{"compound": "polycrystalline bcc W interconnect line with a 1 nm nonconducting liner", "system": "trench twice as deep as wide, 295 K, diffuse walls, grain length a third of the conductor's width", "method": "r²SCAN + a Boltzmann-Landauer line model", "remark": "not checked against measurements; some of the line model's inputs missed their lab checks", "resistance per unit length for a 12 nm wide trench [Ω/μm]": 2470}
{"compound": "a polycrystalline CsCl-type IrAl interconnect line with a 1 nm nonconducting liner", "system": "trench twice as deep as wide, 295 K, diffuse walls, grain length a third of the conductor's width", "method": "PBEsol+SOC + a Boltzmann-Landauer line model", "remark": "not checked against measurements; some of the line model's inputs missed their lab checks; the functionals differ widely on the bulk resistivity; the grain boundaries' resistance may not be converged", "resistance per unit length for a 12 nm wide trench [Ω/μm]": 12100}
{"compound": "polycrystalline C11b WSi2 interconnect line with a 1 nm nonconducting liner", "system": "trench twice as deep as wide, 295 K, diffuse walls, grain length three times the conductor's width", "method": "r²SCAN + a Boltzmann-Landauer line model", "remark": "not checked against measurements; some of the line model's inputs missed their lab checks; the grain boundaries' resistance may depend on the cell; the grain boundaries' resistance may not be converged; another form of a grain boundary would change it", "resistance per unit length for a 12 nm wide trench [Ω/μm]": 4750}
{"compound": "polycrystalline fluorite CoSi2 interconnect line with a 1 nm nonconducting liner", "system": "trench twice as deep as wide, 295 K, diffuse walls, grain length a third of the conductor's width", "method": "PBEsol + a Boltzmann-Landauer line model", "remark": "not checked against measurements; some of the line model's inputs missed their lab checks; the grain boundaries' resistance may not be converged; a grain boundary is taken without spin, though a magnetic state lies lower; the grain boundaries' resistance may depend on the cell", "resistance per unit length for a 12 nm wide trench [Ω/μm]": 3570}
{"compound": "polycrystalline fluorite NiSi2 interconnect line with a 1 nm nonconducting liner", "system": "trench twice as deep as wide, 295 K, diffuse walls, grain length a third of the conductor's width", "method": "LAK + a Boltzmann-Landauer line model", "remark": "not checked against measurements; some of the line model's inputs missed their lab checks; the grain boundaries' resistance may not be converged", "resistance per unit length for a 12 nm wide trench [Ω/μm]": 6790}
{"compound": "polycrystalline θ-CuAl2 interconnect line with a 2 nm nonconducting liner", "system": "trench depth = 2 × width, 295 K, diffuse wall scattering, grains as long as the line is wide", "method": "r²SCAN + a Boltzmann-Landauer line model", "remark": "not checked against measurements; some of the line model's inputs missed their lab checks; the grain boundaries' resistance may not be converged", "resistance per unit length for a 10 nm wide trench [Ω/μm]": 2690, "resistance per unit length for a 15 nm wide trench [Ω/μm]": 602, "resistance per unit length for a 20 nm wide trench [Ω/μm]": 238, "resistance per unit length for a 50 nm wide trench [Ω/μm]": 18.9}
{"compound": "polycrystalline L12 Al3Sc interconnect line with a 1 nm nonconducting liner", "system": "trench depth = 2 × width, 295 K, diffuse wall scattering, grains as long as the line is wide", "method": "LAK + a Boltzmann-Landauer line model", "remark": "not checked against measurements; some of the line model's inputs missed their lab checks; the grain boundaries' resistance may depend on the cell", "resistance per unit length for a 8 nm wide trench [Ω/μm]": 5810, "resistance per unit length for a 10 nm wide trench [Ω/μm]": 2700, "resistance per unit length for a 15 nm wide trench [Ω/μm]": 738, "resistance per unit length for a 20 nm wide trench [Ω/μm]": 311, "resistance per unit length for a 50 nm wide trench [Ω/μm]": 25.4, "resistance per unit length for a 12 nm wide trench [Ω/μm]": 1490}